DFT results

ωB97M-V//ωB97X-D3(BJ) run on the gas-phase dissociative electron attachment e⁻ + Sn(O2CH)2 → Sn(O2CH) + O2CH⁻ (remark: not checked against measurements) finished: thermochemical threshold Eth(0 K) = 0.81 eV
optB88-vdW//rev-vdW-DF2 run on molybdenum(IV) iodide [Cmc21, No. 36] (remark: not checked against measurements; open d shells are described poorly without a U) finished: Gibbs free energy of formation at 200 °C from solid Mo and I2 gas at 1 bar (harmonic approximation) = -0.227 eV atom⁻¹, Gibbs free energy of formation at 300 °C from solid Mo and I2 gas at 1 bar (harmonic approximation) = -0.164 eV atom⁻¹, Gibbs free energy of formation at 400 °C from solid Mo and I2 gas at 1 bar (harmonic approximation) = -0.102 eV atom⁻¹
HSE run on tetragonal rutile tin(IV) oxide, Al-for-Sn substitution (AlSn) finished: nearest-neighbour Al–O distance, charge state -1 = 1.96 Å, off-centre displacement of the Al atom at charge -1 = 0.00 Å
PBEsol on r2SCAN+rVV10 geometries run on periodic stack of TiO2 and SiO2 (001) layers sharing one rutile lattice, 3 and 1 cation planes in turn, stress-free, space group Amm2, the ideal rutile cell's axes a ≤ b (remark: this method missed its lab check) finished: high-frequency dielectric constant along a = 6.22, relative permittivity at optical frequencies for E ∥ b = 6.22, ε∞ along c = 7.48
r2SCAN molecular dynamics run on clean Pt(111) surface, one impact of a neutral 6.8 eV Xe atom, incident at 30° from the normal, on a line that passes 1.53 Å from Pt at the top and 1.72 Å from Pt at the top, slab at 0 K, depths below the host's highest atom, negative above it (remark: one trajectory, not a mean) finished: total kinetic energy of the slab atoms after 1.3 fs = 0.00 eV, total kinetic energy of the slab atoms after 24 fs = 0.00 eV, total kinetic energy of the slab atoms after 44.4 fs = 0.00 eV, total kinetic energy of the slab atoms after 65.1 fs = 0.01 eV, total kinetic energy of the slab atoms after 87.5 fs = 0.21 eV, total kinetic energy of the slab atoms after 92.8 fs = 0.44 eV
r2SCAN+rVV10 run on SiH4 on bare NiSi(010), Miller indices referred to the Pnma cell with b as the short axis, coverage 0.89 per nm², intact (remark: not checked against measurements; the thin slab distorts; the surface is metastable, as it has a lower form; at best metastable, as a reacted form is lower in r2SCAN+rVV10) finished: ΔE_ads (negative means binding) = -0.95 eV
ωB97M-V/C-PCM//B3LYP-D4 run on wet-etch step in which aqueous HF2⁻ breaks the Si-Ge bond of the SiGe cluster model SiF3-GeH3, 3 further explicit waters, etchant at 1 mol/L, associative path (remark: this method missed its lab check) finished: free-energy change for forming the third intermediate (cleaved bond, new group at the reaction centre) from the separated reactants at 25 °C = -2.6 kJ/mol, ΔG(TS4) vs. separated reactants (2 H transfers, 25 °C) = 4.8 kJ/mol
HSE run on alpha-quartz SiO2 [P3221], Mg on Si's site next to Sn on Si's site, net spin 0 μB at charge 0 and 1 μB at charge -1 (remark: it has rearranged away from the named sites) finished: ΔQ (0/-1) = 11.92 amu^½ Å, ΔR_max between charge states 0 and -1 = 0.97 Å